{"formula": "amorphous Ga-Zn oxide (Ga:Zn = 5:1)", "case": "Ga atom (bonded to 5 O; to 4 O without the defect; 3.45 Å from the defect) at interstitial H (charge -1; as H on metal; nearest metals Zn at 1.6 Å, Ga at 1.8 Å, Ga at 2.7 Å, Ga at 2.8 Å and Ga at 2.8 Å)", "xc": "DFT-r2SCAN", "remark": "such values missed their lab check; a learned potential made the glass; usually not the lowest form at this charge", "⁷¹Ga NMR quadrupolar coupling parameter C_Q [MHz]": -7.6, "quadrupole asymmetry parameter η": 0.83}
{"formula": "In-Ga-O in the amorphous phase (In:Ga at. ratio 1:5)", "case": "Ga atom (bonded to 4 O; 3.89 Å from the defect) at an O vacancy holding two H (charge +2; as one H on metal and a hydroxyl; the missing O was bonded to 3 Ga; nearest metals Ga at 1.9 Å, Ga at 2.2 Å, Ga at 2.3 Å, In at 3.5 Å and Ga at 3.7 Å)", "xc": "HSE06 on r2SCAN geometries", "remark": "such values missed their lab check; a learned potential made the glass; the sign means little, as η is near 1", "⁷¹Ga NMR quadrupolar coupling parameter C_Q [MHz]": 15.8}